DFT results

With DFT (r2SCAN), we obtain for trigonal MgCdZnO₃ (P3̄m1, #164) (-1% strain applied along the [0001] axis) a calculated minimum direct energy gap of 1.758 eV. Calculations on orthorhombic TiVMo₂N₂ (Imm2, #44) with DFT (PBEsol) yield a bulk modulus B of 268 GPa.